First-principles data

Crystal; Space group; Theory; Remark; Result; measured
orthorhombic In5As3Sb2; Imm2; GGA-PBE; -; "density ρ 5.368 g/cm³; average distance from each atom to its closest neighbor 2.714 angstrom; unit cell dimension a 4.508 angstrom; unit-cell parameter b 22.55 angstrom; unit-cell edge length c 6.345 angstrom; average In-site bond length (4 nearest neighbors) 2.759 angstrom"; -
diamond-cubic Ge; Fd-3m; GGA-PBEsol; doubtful; density ρ 5.281 g/cm³; density 5.323 g/cm³ (diamond cubic, 293 K)
orthorhombic AlIn3N4; Imm2; PBE+D3(BJ); -; "density ρ 6.291 g/cm³; average distance from each atom to its closest neighbor 2.007 angstrom; unit cell dimension a 3.336 angstrom; unit-cell parameter b 10.81 angstrom; unit-cell edge length c 6.257 angstrom; average In-site bond length (3 nearest neighbors) 2.139 angstrom"; -
Al2PSb; P3m1; GGA-PBE; -; "density ρ 3.409 g/cm³; average distance from each atom to its closest neighbor 2.469 angstrom; unit cell dimension a 4.128 angstrom; unit-cell edge length c 6.822 angstrom; average P-site bond length (4 nearest neighbors) 2.459 angstrom"; -
hexagonal CuIr; P-6m2; GGA-PBEsol; -; "density ρ 16.27 g/cm³; average distance from each atom to its closest neighbor 2.632 angstrom; unit cell dimension a 2.653 angstrom; unit-cell edge length c 4.282 angstrom; average Cu-site bond length (12 nearest neighbors) 2.643 angstrom"; -
orthorhombic GeAs2STe3; Imm2; GGA-PBE; -; "density ρ 5.426 g/cm³; average distance from each atom to its closest neighbor 2.568 angstrom; unit cell dimension a 5.718 angstrom; unit-cell parameter b 5.759 angstrom; unit-cell edge length c 11.85 angstrom; d_avg (As site to first-shell neighbours) 2.839 angstrom"; -
CsK3; Fm-3m; GGA-PBE; -; density ρ 1.285 g/cm³; -
hexagonal Ca2Y2CSb2; P-6m2; GGA-PBEsol; -; "density ρ 4.323 g/cm³; average distance from each atom to its closest neighbor 2.738 angstrom; unit cell dimension a 4.326 angstrom; unit-cell edge length c 12.17 angstrom; average Sb-site bond length (6 nearest neighbors) 3.078 angstrom"; -